formula & case & functional & remark & result \\
\hline
β-Si$_{3}$N$_{4}$ (0001) facet functionalized with NH$_{2}$ at 6.0/nm² and NH at 6.0/nm² & surface N atom (bonded to 2 H, and to N of the adsorbate; accepting an H bond from N; 0.7 Å above the adsorbate-free surface's top heavy atom) beside reacted NH (turned into H3N2 (with NH2 from the slab, on Si)), coverage 0.67 per nm² & PBEsol ΔSCF on r2SCAN+rVV10 geometries & its lab check passed, but had no case like this; other products may be lower & N 1s BE (vs. E$_{vac}$ of the adsorbate-free surface, one-point calibration to experiment) 403.98 eV; ΔBE(N 1s) vs. the substrate peak 3.43 eV \\
hydroxylated α-cristobalite SiO$_{2}$(101) (single silanols, 4.9 OH/nm²) & N atom (in C16H41N4Nb; bonded to H, 2 C and Nb; donating an H bond to O; N-C 1.49 Å, N-Nb 2.38 Å) of reacted Nb(NtBu)(NEt2)3 (turned into C16H41N4Nb (with H2 from the slab, on O)), coverage 0.61 per nm² & HSE06 ΔSCF on r2SCAN+rVV10 geometries & its lab check passed, but had no case like this; other products may be lower & N 1s BE (vs. E$_{vac}$ of the adsorbate-free surface, one-point calibration to experiment) 405.64 eV \\